DFT results

HgCu$_{2}$SiTeS$_{3}$ (space group #8), (110) slab, terminated by a half layer of Hg, with S beneath, from the bulk band edges by DFT-r2SCAN => EA 4.52 eV
C$_{12}$H$_{8}$Hg$_{2}$I$_{4}$N$_{6}$ (space group #2), (111) slab, terminated by I (out of C$_{2}$N$_{2}$I), with I beneath, from the bulk band edges by DFT-HSE06 => EA 5.25 eV
MnS$_{2}$O$_{8}$ (space group #12), (110) slab, O-terminated, with O and S beneath, from the bulk band edges by r²SCAN+U+rVV10 => EA 7.23 eV
PtCeBa$_{2}$O$_{6}$ (space group #225), (100) slab, O-terminated, with 2 Ba beneath, from the bulk band edges by DFT-r2SCAN => EA 1.64 eV
CdNaSb (space group #62), (100) slab, Na-terminated, with Cd beneath, from the bulk band edges by r²SCAN+rVV10 => EA 2.53 eV
Cu$_{2}$LuO$_{4}$ (space group #15), (11$\bar{1}$) slab, O-terminated, with O and 3 Cu beneath, from the bulk band edges by DFT-r2SCAN => EA 6.44 eV
MoMnSr$_{2}$O$_{6}$ (space group #87), (001) slab, O-terminated, with 2 Sr beneath, from the bulk band edges by r²SCAN+U => EA 2.10 eV
RhNiF$_{6}$ (space group #148), (0001) slab, Ni-terminated, with 3 F beneath, from the bulk band edges by DFT-HSE06 => EA 9.35 eV
double perovskite NbCrSr$_{2}$O$_{6}$, (110) slab, terminated by a half layer of O, with Sr$_{2}$CrNbO$_{2}$ beneath, from the bulk band edges by DFT-HSE06 => EA 3.34 eV
HgMg$_{3}$Se$_{4}$ (space group #215), (210) slab, terminated by Hg (out of MgHg), with Se, a half layer of Mg and Se beneath, from the bulk band edges by r²SCAN+rVV10 => EA 4.30 eV
ScLiSiO$_{4}$ (space group #62), (100) slab, Sc-terminated, with 2 O beneath, from the bulk band edges by DFT-r2SCAN => EA -0.43 eV
Be2SnGeP4 (space group I-4), (110) surface, ending in P over BeGe, from the bulk band edges by DFT-r2SCAN => EA 4.40 eV
NiPSe$_{3}$ (space group #12), (130) slab, terminated by 2 Se, with Se beneath, from the bulk band edges by DFT-HSE06 => EA 3.80 eV
Ga$_{2}$SbP (space group #122), (101) slab, Ga-terminated, with P beneath, from the bulk band edges by DFT-HSE06 => EA 3.87 eV
AlInCu$_{2}$SeS$_{3}$ (space group #1), (10$\bar{1}$) slab, Cu-terminated, with Se beneath, from the bulk band edges by DFT-HSE06 => EA 3.84 eV
Y$_{11}$Gd$_{5}$O$_{24}$ (space group #1), ($\bar{3}$11) slab, terminated by 3 O, with 3 O, 3 O, 3 O and Gd$_{2}$Y$_{4}$ beneath, from the bulk band edges by DFT-r2SCAN => EA 1.64 eV
AlInCu$_{2}$Se$_{4}$ (space group #82), (110) slab, Se-terminated, with CuAl beneath, from the bulk band edges by DFT-HSE06 => EA 4.42 eV
Ba$_{3}$GeO$_{5}$ (space group #130), (001) slab, terminated by a half layer of Ba, with O beneath, from the bulk band edges by DFT-HSE06 => EA -2.15 eV
GaInNiF$_{6}$ (space group #149), (11$\bar{2}$0) slab, F-terminated, with F beneath, from the bulk band edges by DFT-HSE06 => EA 2.43 eV
Li3Ba2NbN4 (space group C2/c), (001) surface, ending in Li over BaN, from the bulk band edges by DFT-HSE06 => EA 0.01 eV
ZrF4 (space group P21/c), (110) surface, ending in half a plane of F over F, half a plane of F and F, from the bulk band edges by DFT-r2SCAN => EA 4.91 eV
Cs(NH3)OH (space group P21/c), (001) surface, ending in H (out of CsH2) over O, O, H, CsH (out of CsH2), H, N, H, 2 H, Cs, H, N, N, H, Cs, 2 H, H, N, H and CsH2, from the bulk band edges by r²SCAN+rVV10 => EA 0.19 eV
RuYCaSrO$_{6}$ (space group #7), (011) slab, terminated by a half layer of Y, with CaO beneath, from the bulk band edges by DFT-r2SCAN => EA 1.84 eV
PtMnF$_{6}$ (space group #148), (01$\bar{1}$2) slab, F-terminated, with 2 F beneath, from the bulk band edges by r²SCAN+U => EA 5.97 eV
Zn$_{2}$HgMg$_{2}$Se$_{5}$ (space group #119), (001) slab, terminated by a half layer of Hg, with Se beneath, from the bulk band edges by DFT-HSE06 => EA 3.93 eV
Ba$_{2}$Ta$_{6}$O$_{21}$Te$_{2}$ (space group #12), (20$\bar{1}$) slab, terminated by a half layer of O, with 3 O beneath, from the bulk band edges by DFT-HSE06 => EA 3.30 eV
SrCu2GeS4 (space group P3221), (10-10) surface, ending in S over Cu, from the bulk band edges by DFT-r2SCAN => EA 3.35 eV
UNa$_{2}$Te$_{2}$O$_{10}$ (space group #12), (001) slab, O-terminated, with Te beneath, from the bulk band edges by DFT-HSE06 => EA 3.62 eV
Mo$_{2}$EuTlO$_{8}$ (space group #126), (101) slab, terminated by a half layer of Tl, with O beneath, from the bulk band edges by DFT-HSE06 => EA 5.56 eV
cubic Sc$_{2}$O$_{3}$, (111) slab, terminated by 3 O, with 3 O and 3 O beneath, from the bulk band edges by DFT-r2SCAN => EA 2.31 eV
scottyite (Cu$_{2}$BaSi$_{2}$O$_{7}$), (001) slab, terminated by 2 O, with 2 Cu beneath, from the bulk band edges by DFT-HSE06 => EA 2.79 eV
CuCsS$_{4}$ (space group #19), (011) slab, Cs-terminated, with S beneath, from the bulk band edges by r²SCAN+rVV10 => EA 2.05 eV